First-principles data

| formula | symmetry | case | functional | remark | result |
|---|---|---|---|---|---|
| CaTl2I4 | C2/m | - | evGW0@PBEsol | - | computed band-gap energy 3.76 eV |
| MnGa2SO3 | P1 | - | DFT (PBEsol) | not the ground state | v_t (polycrystal) 2.565 km/s; Debye characteristic temperature from elastic data 348.0 K |
| CaSiN2 | I-42d | - | PET-OMAD-S (machine-learned potential) | - | elastic constant C44 104.3 GPa; Poisson's ratio from the Hill-averaged bulk and shear moduli 0.275; v_L (polycrystal) 8.391 km/s; v_t (polycrystal) 4.674 km/s; Debye characteristic temperature from elastic data 678.4 K |
| SrCuSeF | P4/nmm | +2% uniaxial strain along [110], other dimensions held | HSE06 hybrid DFT | - | mean distance to the closest neighbouring atom 2.518 angstrom; minimum distance from F to its nearest neighbors 2.494 angstrom; longest F bond length in the first coordination shell 2.494 angstrom |
| TaAgPtPd | I-4m2 | - | DFT-LDA | - | E_form -0.29 eV per atom |
| Cd2Hg2SSe2Te | C2 | - | N12 | - | atomic volume 29.4 A^3/atom |
| Li2ThGeSeS3 | Pm | - | DFT (PBEsol) | - | E_form -1.26 eV per atom |
| TaW5Nb2 | I4/mmm | - | SCAN+rVV10 | - | mean density of states in a window of roughly ±0.2 eV centred on E_F 0.427 states/eV per atom |